W substituting for Ge in ilmenite-type MgGeO3 (R-3) (1 in 8) was studied in DFT-LDA (remark: doubtful: it includes the strain energy of another functional's geometry), where its ΔE_sub equals 1.76 eV.
A substitutional antimony impurity at the sulfur site (next to 1 Hg and 3 Zn) in Zn₃HgCd₂S₆ (P3m1) (site fraction 1/18) was studied in GGA-PBEsol, where its ΔE_sub equals 2.40 eV.
Mg substituting for Sn (4-fold site) in La2Pd4Sn3Ge (C222) (1 in 9) was studied in HSE, where its ΔE_sub equals 0.08 eV.
Within HSE, a substitutional nitrogen impurity at the oxygen site in antiperovskite rubidium auride oxide (Pm3̄m) (site fraction 1/7) is found to have a ΔE_sub of 4.97 eV.
Within BEEF-vdW, a substitutional nickel impurity at the manganese site in theta-manganese mononitride (I4/mmm) (site fraction 1/16) (remark: doubtful: it includes the strain energy of another functional's geometry) is found to have a ΔE_sub of 1.82 eV.
Within vdW-DF-cx, a substitutional chlorine impurity at the carbon site in Mo₃TaCN₃ (P3m1) (site fraction 1/4) (remark: doubtful: it includes the strain energy of another functional's geometry) is found to have a ΔE_sub of 3.00 eV.
Within GGA-PBEsol, Pd substituting for Ir (site 2 of 2) in VCrIr6 (P-6m2) (1 in 18) is found to have a ΔE_sub of 0.68 eV.
Within HSE, a substitutional tantalum impurity at the zirconium site (next to 3 S and 3 Se) in a sheet of TiZr₂S₃Se₃ (site fraction 1/6) (remark: doubtful: it includes the strain energy of another functional's geometry) is found to have a ΔE_sub of 2.11 eV.
Within r²SCAN, a substitutional silicon impurity at the phosphorus site in B₄N₃P (Amm2) (site fraction 1/8) is found to have a ΔE_sub of 2.75 eV.
A substitutional bismuth impurity at the copper site in H₂CuSe₂O₆ (P2₁/c) (site fraction 1/4) was studied in rMS-RPBEl (remark: not the ground state; doubtful: it includes the strain energy of another functional's geometry), where its ΔE_sub equals -0.30 eV.
Within PET-OMat-S+D3(BJ) (machine-learned potential), Au substituting for S (site 1 of 3) in HfS3 (P21/m) (1 in 24) is found to have a ΔE_sub of 1.40 eV.
Within GGA-PBEsol, a substitutional vanadium impurity at the titanium site (next to 2 As, 3 Ga and 10 Ti) in Ga₃Ti₁₀As₃ (P6̄2m) (site fraction 1/20) is found to have a ΔE_sub of 0.91 eV.
Within GGA-PBEsol, a substitutional tungsten impurity at the molybdenum site in vanadyl molybdate (VMoO₅) (P4/n) (site fraction 1/4) (remark: doubtful) is found to have a ΔE_sub of -0.51 eV.
Pd substituting for P (site 1 of 4) in β-ZnP2 (P21/c) (1 in 32) was studied in r2SCAN+rVV10, where its ΔE_sub equals 1.68 eV.
Within optB86b-vdW, a substitutional bismuth impurity at the antimony site (next to 4 In) in ordered In₀.₈Al₀.₂As₀.₆Sb₀.₄ (R3m) (site fraction 1/8) (remark: doubtful: it includes the strain energy of another functional's geometry) is found to have a ΔE_sub of 0.39 eV.
Within GGA-PBEsol, Ge substituting for C (site 6 of 6) in Ta2NbSi3C6 (P3m1) (1 in 24) is found to have a ΔE_sub of 2.68 eV.
As substituting for Sb in CsK2Sb (Fm-3m) (1 in 8) was studied in r²SCAN, where its ΔE_sub equals 0.55 eV.
A substitutional boron impurity at the germanium site in beta-NaFeO2-type zinc germanium nitride (site fraction 1/8) was studied in r²SCAN, where its ΔE_sub equals 1.17 eV.
Within r2SCAN+D3(BJ), a substitutional niobium impurity at the titanium site in titanium dichloride (TiCl₂) (Fmm2) (site fraction 1/12) is found to have a ΔE_sub of 2.06 eV.
Within r2SCAN+D3(BJ)-ATM, a substitutional barium impurity at the sodium site in VNa₂KO₄ (I4̄2m) (site fraction 1/8) is found to have a ΔE_sub of -0.03 eV.
Within GGA-PBEsol, a substitutional fluorine impurity at the oxygen site (next to 1 Co and 1 Mn) in MnCoLaSr₂O₇ (I4mm) (site fraction 1/28) is found to have a ΔE_sub of -1.41 eV.
Within vdW-DF, a substitutional platinum impurity at the nickel site in nickel tungstate (NiWO₄) (P2/c) (site fraction 1/4) (remark: doubtful: it includes the strain energy of another functional's geometry) is found to have a ΔE_sub of 2.82 eV.
Within r²SCAN, Ag substituting for Cu (site 3 of 3) in Ca2Cu4AlGe3 (C222) (1 in 12) is found to have a ΔE_sub of 0.42 eV.
Within MACE-MPA-0+D3(BJ) (machine-learned potential), a substitutional silver impurity at the strontium site (site 2 of 2) in pseudowollastonite-type strontium metasilicate (site fraction 1/6) is found to have a ΔE_sub of 7.67 eV.
Within GGA-PBEsol, a substitutional cobalt impurity at the zinc site in SnZnAu₂Sr (I4̄m2) (site fraction 1/5) is found to have a ΔE_sub of 1.27 eV.
Ge substituting for Sb in Ba2LaSbO6 (C2/m) (1 in 4) was studied in HSE (remark: doubtful: it includes the strain energy of another functional's geometry), where its ΔE_sub equals 2.55 eV.
Within GGA-PBEsol, a substitutional manganese impurity at the rhenium site in AgReF₆ (R3̄) (site fraction 1/4) is found to have a ΔE_sub of -1.13 eV.
A substitutional aluminum impurity at the boron site in Co₂ZrBSi (I4mm) (site fraction 1/5) was studied in r2SCAN+SOC (remark: doubtful: it includes the strain energy of another functional's geometry), where its ΔE_sub equals 1.09 eV.
A substitutional nitrogen impurity at the oxygen site in RhLaBa₂O₆ (Fm3̄m) (site fraction 1/18) was studied in r²SCAN, where its ΔE_sub equals 4.04 eV.
As substituting for P (4-fold site) in Sr2Cu4GeP3 (P-4m2) (1 in 12) was studied in MS-B86bl (remark: doubtful: it includes the strain energy of another functional's geometry), where its ΔE_sub equals -0.21 eV.
A substitutional bromine impurity at the sulfur site in FeLiCsS₂ (Cmme) (site fraction 1/12) was studied in HSE (remark: doubtful: the cells may be in different spin or electronic states, so their differences needn't come from the stated change), where its ΔE_sub equals -0.11 eV.
A substitutional palladium impurity at the platinum site in Cu₉NiPt₂ (P3̄m1) (site fraction 1/6) was studied in vdW-DF3-opt1 (remark: doubtful: it includes the strain energy of another functional's geometry), where its ΔE_sub equals 0.13 eV.